Q: What does r²SCAN give for CIn<sub>8</sub> in P-3m1, no. 164?
A: The computed band gap is 0.00 eV.

Task: estimate the r²SCAN result for PtAuZnGa3 in P4/nmm.
Answer: computed band gap 0.00 eV

Q: What does HSE06 give for AlGe3N5 in C2/m?
A: The computed band gap is 2.63 eV.

Task: estimate the HSE06+D3 result for C<sub>26</sub>H<sub>26</sub>O<sub>2</sub>N<sub>10</sub>S<sub>14</sub> in P-1, no. 2.
Answer: computed band gap 0.33 eV

Q: What does r2SCAN+U+rVV10 give for O<sub>2</sub>SnV in P1, no. 1?
A: The computed band gap is 0.00 eV.

Task: estimate the r²SCAN result for AlIrO<sub>3</sub> in Pc, no. 7.
Answer: computed band gap 0.00 eV

Q: What does r2SCAN+rVV10 give for AlSn2Bi in P-1?
A: The computed band gap is 0.00 eV.

Task: estimate the HSE06 result for zinc titanium nitride (ZnTiN<sub>2</sub>) in P3m1, no. 156.
Answer: computed band gap 2.15 eV

Task: estimate the r²SCAN result for Mo<sub>2</sub>O<sub>5</sub>Zr in P-1, no. 2.
Answer: computed band gap 0.00 eV

Q: What does r²SCAN give for Fe<sub>2</sub>LaNaO<sub>6</sub> in R32, no. 155?
A: The computed band gap is 0.00 eV.

Q: What does DD-r2SCANH with spin-orbit coupling give for Ca<sub>2</sub>S<sub>4</sub>Sn in P2/m, no. 10?
A: The computed band gap is 1.11 eV.
As measured, Ca2S4Sn (orthorhombic) has a band gap of 2.32 eV.

Task: estimate the HSE06 result for monoclinic CoNiNa₂O₄ in C2/c.
Answer: computed band gap 2.12 eV

Q: What does r²SCAN give for AgBi<sub>3</sub>CaRhTi in Pm, no. 6?
A: The computed band gap is 0.00 eV.

Task: estimate the r²SCAN result for N<sub>5</sub>TiZr<sub>3</sub> in C2/m, no. 12.
Answer: computed band gap 0.00 eV

Task: estimate the r2SCAN+rVV10 result for AgCuPtS<sub>2</sub> in I4/mmm, no. 139.
Answer: computed band gap 0.00 eV

Task: estimate the G0W0 with spin-orbit coupling result for CdLi<sub>2</sub>SiTe<sub>4</sub> in I-42m, no. 121.
Answer: computed band gap 2.39 eV

Task: estimate the r²SCAN result for BFe<sub>3</sub>Sc<sub>3</sub>Si<sub>2</sub> in P-62m, no. 189.
Answer: computed band gap 0.00 eV

Q: What does r2SCAN+rVV10 give for SiSnTe<sub>3</sub> in P-31m, no. 162?
A: The computed band gap is 0.00 eV.

Task: estimate the r²SCAN result for Ba<sub>3</sub>O<sub>6</sub>Zr<sub>2</sub> in I4/mmm, no. 139.
Answer: computed band gap 0.00 eV

Q: What does HSE06 give for BaMgTe<sub>2</sub> in Fdd2, no. 43?
A: The computed band gap is 2.73 eV.

Q: What does HSE06 give for LiNbO3-type zinc metagermanate?
A: The computed band gap is 3.68 eV.

Q: What does G0W0 with spin-orbit coupling give for bismuth sulfide (Bi<sub>2</sub>S<sub>3</sub>) in R-3m, no. 166?
A: The computed band gap is 0.66 eV.
In the lab, Bi2S3 (Pnma) shows a band gap of 1.3 eV (direct).

Task: estimate the HSE06 result for H<sub>4</sub>Hf<sub>3</sub>O<sub>4</sub> in P2<sub>1</sub>/m, no. 11.
Answer: computed band gap 0.00 eV

Q: What does r2SCAN+rVV10 give for LuMgTiH7 in P-3?
A: The computed band gap is 0.00 eV.

Task: estimate the r²SCAN result for BaMg<sub>2</sub>Te<sub>3</sub> in P-4m2, no. 115.
Answer: computed band gap 1.76 eV

Task: estimate the r2SCAN+rVV10 result for OSeW in P312, no. 149 (remark: without spin-orbit coupling).
Answer: computed band gap 0.14 eV

Task: estimate the r²SCAN result for N<sub>5</sub>Ti<sub>4</sub>Y in R-3m, no. 166.
Answer: computed band gap 0.00 eV

Q: What does r²SCAN give for Gd<sub>2</sub>O<sub>5</sub>Zn<sub>2</sub> in Pm, no. 6?
A: The computed band gap is 1.47 eV.

Task: estimate the HSE06 result for hexagonal iron selenide.
Answer: computed band gap 0.61 eV

Task: estimate the r²SCAN result for O<sub>3</sub>PdZr in P-1, no. 2.
Answer: computed band gap 1.26 eV

Task: estimate the r2SCANh result for BaInNaO<sub>4</sub>Zn in I-4, no. 82.
Answer: computed band gap 2.86 eV

Q: What does r2SCAN+U give for Cr<sub>2</sub>Nb<sub>3</sub>O<sub>10</sub> in P4<sub>2</sub>/mnm, no. 136?
A: The computed band gap is 0.22 eV.